{"compound": "hexagonal intermetallic LaCu₂Al₃", "space_group": "P6/mmm", "method": "rMS-RPBEl", "volume [A^3/atom]": 17.8}